Formula; Space group; Functional; Bulk modulus [GPa]
AlReRuSi2; I4mm; r2SCAN; 233